- initially clean Rh(111) after adsorption of 1.3 O atoms per nm², 0.75 nm² cell: r²SCAN+rVV10 (remark: from a provisional projection; its electronic state is in doubt; r2SCAN+rVV10's magnetism here may be an artefact) mean ICOHP per O–Rh bond for O adsorbed in an fcc hollow and coordinated to 3 Rh -3.36 eV, mean O–Rh bond index ICOBI at the fcc adsorption site (added O coordinated by 3 Rh) 0.47